With r²SCAN with spin–orbit coupling, we obtain for CaCu4In (F-43m) (r2SCAN structure) an average Fermi velocity of 6.20 ×10⁵ m/s.
With PBE0-D3(BJ)//ωB97X-D3(BJ), we obtain for the gas-phase dissociation GeH2I → GeHI + H (remark: not checked against measurements) a bond dissociation energy at 0 K of 1.94 eV.
Calculations on a Hf atom (in Cl2Hf; bonded to 2 Cl, and to 2 O of the surface) of the adsorbed product of the step O-H* + O-HfCl3* → (O)2HfCl2* + HCl (earlier: HfCl4 binds at O-H and loses Cl as HCl) on amorphous InGaZnO4 with 6.9 OH per nm² (coverage 0.86 per nm²) with PBEsol ΔSCF on r²SCAN+rVV10 geometries (remark: not checked against measurements; one small patch, and a learned potential made the glass; the surface is metastable, as it has a lower form; the product may have lower forms; less sure for a transition metal in a compound) yield a Hf 4f7/2 CLS relative to Hf coordinated to 4 Cl in an isolated HfCl₄ molecule of -3.36 eV.
Calculations on the gas-phase dissociative electron attachment e⁻ + InMe2(OMe) → InMe2 + OCH3⁻ with PBE0-D3(BJ)//ωB97X-D3(BJ) (remark: not checked against measurements) yield a thermodynamic threshold energy at 0 K of 1.79 eV.
With harmonic transition-state theory on RPBE//rev-vdW-DF2, we obtain for the reaction Al(C2H5)2Cl* → Al(C2H5)Cl* + C2H5* on Al-terminated γ-TiAl(110) a log₁₀ of the forward rate constant k_f (s⁻¹) at 200 °C of 11.7, a log₁₀ of the forward rate constant k_f (s⁻¹) at 300 °C of 11.9, a log₁₀ of the forward rate constant k_f (s⁻¹) at 400 °C of 12.0, a log10 of the reverse rate constant in s⁻¹ at 300 °C, per site at unit coverages of 9.0 and a log10 of the reaction probability per gas-surface collision at 300 °C of -3.0.
With r²SCAN-D4//ωB97X-D3(BJ), we obtain for gaseous GeF2Cl (name: chlorodifluorogermyl radical) (remark: not checked against measurements) an IP_vert of 10.68 eV, an AIE of 9.51 eV, a vertical electron affinity (VEA) of 2.78 eV, an adiabatic electron affinity (AEA) of 3.66 eV and a vertical detachment energy (VDE) of the anion of 4.25 eV.
Calculations on gaseous GaH2(AsH3)⁻ (singlet, anion of: (arsine)dihydridogallium) with ωB97X-D3(BJ) yield a Hirshfeld charge of the gallium atom of -0.41 e, a Hirshfeld net atomic charge of each hydrogen atom bonded only to the central gallium atom of -0.25 e and a Hirshfeld charge on the arsine ligand of -0.10 e.
With r²SCAN with HSE06 band edges, we obtain for the point defect Crᵢ in c-BP (remark: a lower state may be missing) a lowest stable charge state q of 0.00 e.
With scalar-relativistic PBE0, we obtain for a two-atom system of uncharged V and Fe in free space (lowest-energy state found, with respect to the isolated atoms) (remark: not checked against measurements) a pair interaction energy at an interatomic distance of 0.5 Å of 1060.2 eV, a pair interaction energy at an interatomic distance of 0.6 Å of 529.7 eV, a pair interaction energy at an interatomic distance of 0.7 Å of 278.0 eV, a pair interaction energy at an interatomic distance of 0.8 Å of 153.5 eV, a pair interaction energy at an interatomic distance of 0.9 Å of 87.33 eV and a pair interaction energy at an interatomic distance of 1 Å of 49.45 eV.
With transition-state theory on optB88-vdW//r²SCAN+rVV10, we obtain for the reaction HfCl4 → HfCl3* + Cl* (opening one of the surface's Si-O bonds) on SiO₂ (amorphous, 4.1 surface F per nm²) (surface cell area 1.45 nm², p = 10 Pa) (remark: r2SCAN+rVV10 missed its lab check on sticking probabilities; one patch of a glass that a learned potential made; the slab has a lower form; with estimated vibrations) a decadic logarithm of the rate coefficient in s⁻¹ for reaction out of the adsorbed state at 250 °C of 0.4.
With LAK on r²SCAN geometries, we obtain for a Zn atom (bonded to 4 O; 3.64 Å from the defect) at an O vacancy holding one H (charge +1; as H on metal; the missing O was bonded to 1 In and 3 Zn; nearest metals Zn at 1.9 Å, Zn at 2.0 Å, In at 2.3 Å, Zn at 2.4 Å and Zn at 3.1 Å) in amorphous indium zinc oxide with an atomic In:Zn ratio of 1:3 (remark: such values missed their lab check; a learned potential made the glass) a ⁶⁷Zn quadrupolar coupling constant C_Q of 18.6 MHz.
Calculations on the reaction O-H* + BCl3 → O-BCl2* + HCl (first ligand exchange) on hydroxylated monoclinic ZrO2(-111), with 4.5 bridging OH per nm² (1.33 nm² cell) with r²SCAN+rVV10 (remark: not checked against measurements) yield a binding energy before reaction (negative if bound) of -2.32 eV and a reaction energy at the most stable site found, from separated reactants to separated products of -2.38 eV.
Calculations on the product complex of the gas-phase ligand exchange ScCl3 + Al(N(CH3)2)3 → Sc(N(CH3)2)Cl2 + Al(N(CH3)2)2Cl (multiplicity = 1) with PW6B95-D3(BJ)//ωB97X-D3(BJ) (remark: not checked against measurements) yield an enthalpy at 298 K with respect to the infinitely separated reactants of -253.0 kJ mol⁻¹.
With r²SCAN, we obtain for the polar Pca2₁ phase of Hf₀.₅Zr₀.₅O₂ with 3.12 cat.% Ba and compensating vacancies on 1.56% of O sites ((001) film, +2% biaxial strain, Zr₁₆Hf₁₅BaO₆₃ SQS cell, single domain, axis 1 = long axis, axis 3 ∥ P (fluorite reference)) (remark: not checked against measurements) an elastic stiffness C11 of 169 GPa, an elastic stiffness C22 of 329 GPa, an elastic stiffness C33 of 331 GPa, an elastic stiffness C23 of 95 GPa, an elastic stiffness C13 of 40 GPa and an elastic stiffness C12 of 39 GPa.
Calculations on Hf(NMe2)4 adsorbed on bare AlN(10-10) (intact molecule, surface coverage 0.59 nm^-2) with RPBE-D3//r²SCAN+rVV10 (remark: not checked against measurements; partly dissociated, with a bond stretched by over 18%) yield an energy of adsorption, negative when adsorption is favorable of -5.20 eV.
Calculations on the polar Pca2₁ phase of ZrO₂ with 6.25 cat.% Er and compensating vacancies on 1.56% of O sites (fully relaxed Zr₃₀Er₂O₆₃ supercell, one special quasi-random structure) with r²SCAN+rVV10 yield an effective coordination number of Er of 6.4, a mean bond length of erbium atoms of 2.251 Å, an effective coordination number of Zr of 6.6, a mean bond length of zirconium atoms of 2.144 Å, an effective coordination number of O of 3.4 and a mean bond length of oxygen atoms of 2.147 Å.
With HSE06 ΔSCF on r²SCAN+rVV10 geometries, we obtain for a C atom (in C5HF6O2; bonded to H and 2 C) of reacted hexafluoroacetylacetone (enol) (split into C5HF6O2 (on Hf) and H (on O)) on clean monoclinic HfO₂(-111) slab (adsorbed at an areal density of 0.76/nm²) (remark: not checked against measurements; other products may be lower) a C 1s core-level shift relative to C bonded to H and 2 C in gas-phase Hhfac of -1.47 eV.
Calculations on acetic acid adsorbed on Ge(100)-(2×1), with one H on each dimer atom (intact molecule, surface coverage 0.78 nm^-2) with r²SCAN+rVV10 yield a shortest nonbonded O···Ge distance between adsorbate O and surface Ge of 3.19 Å, a largest change in C-O bond length on adsorption of -0.010 Å, a largest change in C-H bond length on adsorption of -0.006 Å and a largest-magnitude change in C-C bond length on adsorption (signed) of -0.002 Å.
With transition-state theory on RPBE//r²SCAN+rVV10, we obtain for the reaction O-GaMe2* + H2O → O-GaMe(OH)* + CH4 (co-reactant's ligand exchange; following O-H* + GaMe3 → O-GaMe2* + CH4; the grafted Ga is bonded to one O and one OH of the surface) on hydroxylated bixbyite In2O3(111), with 3.4 bridging OH per nm² (1.78 nm² cell) (remark: r2SCAN+rVV10 missed its lab check on barriers; the barrier may be largely the molecule's release from another site) a base-10 logarithm of the per-site rate (s⁻¹, per free site) of barrier crossing from the gas at 1 Torr and 200 °C of -4.1, a base-10 logarithm of the per-site rate (s⁻¹, per free site) of barrier crossing from the gas at 1 Torr and 300 °C of -2.9, a base-10 logarithm of the per-site rate (s⁻¹, per free site) of barrier crossing from the gas at 1 Torr and 400 °C of -2.1, a log10 k_ads→TS (k in s⁻¹) at 100 °C of 0.8, a log10 k_ads→TS (k in s⁻¹) at 200 °C of 3.6 and a log10 k_ads→TS (k in s⁻¹) at 300 °C of 5.4.
Calculations on a free-standing 0.74 nm diameter [110] nanowire of Pt (Fm-3m) (8 atoms per repeat) with PBEsol yield a fractional coordination loss 1 − ⟨Z⟩/Z_bulk of the ideal cut (neighbors within 3.32 Å) of 33 % and a fraction of atoms with CN < CN_bulk in the ideal bulk-truncated structure of 88 %.
Calculations on an antiparallel-stacked heterobilayer of PtSe₂ atop GaSe with the stacking sequence AbbA CbA (stacking order: bottom → top, anions: uppercase, in-plane lattices: strained to match) with LDA (remark: not checked against measurements) yield a VBM relative to the vacuum level above of -5.490 eV and a conduction band edge E_c relative to the vacuum level on the upper side of -4.489 eV.
Calculations on the gas-phase dissociative electron attachment e⁻ + InMe2(NEt2) → InMe2⁻ + NEt2 with r²SCAN-D4//ωB97X-D3(BJ) (remark: not checked against measurements) yield a thermodynamic threshold energy at 0 K of 1.21 eV.
Calculations on the reaction SiMe3(NHSiMe3) → Si2C5H16N* + CH3* (SiMe3(NHSiMe3) = hexamethyldisilazane) on clean (110) surface of tungsten (surface cell area 1.13 nm², p = 10 Pa) with transition-state theory on r²SCAN+rVV10 (remark: this method missed its lab check on sticking probabilities; with estimated vibrations) yield a log10 A (s⁻¹), reaction from the adsorbed state, 250 °C of 12.1 and a decadic logarithm of the rate coefficient in s⁻¹ for reaction out of the adsorbed state at 250 °C of 8.0.
Calculations on the reaction H2(g) + Cl* → H* + HCl(g) (exchange with a surface group; the two bonds swap partners) at a surface Si atom on 4H-SiC (0001) surface with the remaining sites H-covered (H bonded to a neighbouring Si, A = 0.98 nm² per cell) with rev-vdW-DF2//r²SCAN+rVV10 (remark: not checked against measurements) yield a binding energy before reaction (negative if bound) of -0.04 eV, an energy change on going from the separated reactants to the separated products of 0.97 eV, an energy of reaction from isolated reactants to adsorbed products, before any product desorbs of 0.85 eV and an energy cost of desorbing the gaseous product from the surface of 0.12 eV.
With harmonic transition-state theory on optB88-vdW//rev-vdW-DF2, we obtain for the reaction Al(acac)(CH3)* → Al(acac)* + CH3* on Al-terminated θ-CuAl2(001) precovered with 10.9 O per nm² (1.46 nm² cell, acac: acetylacetonate) (remark: the same calculation in rev-vdW-DF2 missed its lab check on clean surfaces' barriers; the surface itself rearranges; the layer rearranges into a lower form than its reference; the layer has a lower arrangement that the search missed; the barrier may be too high, as the path starts above the reactants' lowest state; counts from the reactant's rearranged layer; the top may be too high, as its layer is in a higher form than the reactant's; may include a further rebuilding of the surface; the path may rise further; only an estimate, as no saddle converged) a log₁₀ of the forward rate constant k_f (s⁻¹) at 200 °C of -10.7, a log₁₀ of the forward rate constant k_f (s⁻¹) at 300 °C of -7.2 and a log₁₀ of the forward rate constant k_f (s⁻¹) at 400 °C of -4.7.
Calculations on gaseous BrF (name: bromine monofluoride) with ωB97X-D3(BJ) yield a ZPE of 0.044 eV and a harmonic vibrational frequency of 709 cm^-1.
Calculations on a shorted capacitor of wurtzite Al0.67Sc0.33N (0001) on Pt(111) and under Al(111) (8 cation planes thick, ordered alloy with zigzag chains of the rarer cation, fcc Pt and fcc Al strained to fit the film, abrupt single-domain model, polarized away from the top interface) with spin-polarized r²SCAN+rVV10 on geometries relaxed without spin (remark: the same calculation in HSE06 missed its lab check; an electrode reconstructed) yield a Schottky barrier for electrons Φ_Bn (P away from the contact) of 1.08 eV, an E_C − E_F at the interface that the polarisation points towards of 2.26 eV, a hole Schottky barrier height with polarization pointing away from the interface of 2.39 eV and a hole Schottky barrier height with polarization pointing toward the interface of 1.21 eV.
Calculations on a shorted capacitor of tetragonal (P4mm) PbTiO3 (001) between Al(001) electrodes (17 cation planes thick, ending in TiO2, fcc Al strained to fit the film, abrupt single-domain model) with TASK on r²SCAN+rVV10 geometries (remark: not checked against measurements; sensitive to the k-mesh; carriers spilled into the film in r2SCAN+rVV10, so barriers and fields reflect a pinned band edge, not the interface) yield an internal electric field along the film normal (positive along the polarization) of -0.4 MV/cm.
With HSE06 (relaxed in HSE06), we obtain for vacant O site in amorphous In–Ga–Zn oxide (In:Ga:Zn = 2:1:2) (161-atom supercell, sample 7, E_F at the CBM, referenced to ½O₂) (remark: a learned potential made the glass; not checked against measurements; the highest saddle's energy is only estimated) an E_form,min + E_mig (long-range), charge +2 of 3.14 eV.
Calculations on B on Si's site next to interstitial C in diamond cubic Si (Fd-3m) (charge 0, spin 1/2, about C2v symmetry, nucleus: Si with 4 Si at 2.35 to 2.36 Å, 5.41 Å from the atom with the most spin, mean of 4 alike) with HSE06 (remark: the isotropic part lacks core polarization) yield a smallest-magnitude principal value of the ²⁹Si hyperfine tensor of -9.71 MHz, a middle principal silicon-29 HFC value by magnitude of -9.95 MHz and a largest-magnitude principal value of the ²⁹Si hyperfine tensor of -12.9 MHz.
Calculations on gaseous Hf(CH2tBu)Cl3 (name: trichloro(neopentyl)hafnium) with PBE0-D3(BJ)//ωB97X-D3(BJ) (remark: not checked against measurements) yield an IP_vert of 9.50 eV, a first adiabatic ionization energy (cation relaxes to a rearranged structure) of 8.64 eV, a vertical electron affinity (VEA) of 0.28 eV, an adiabatic electron affinity (AEA) of 0.77 eV and a vertical detachment energy (VDE) of the anion of 1.79 eV.
With ωB97M-V//ωB97X-D3(BJ), we obtain for removal of a neutral C₆H₆ fragment from Mo(C₆H₆)(CO)₂⁺ in vacuum to leave Mo(CO)₂⁺ (remark: not checked against measurements; far from the other functionals) a reaction energy for dissociation at 0 K of 2.96 eV.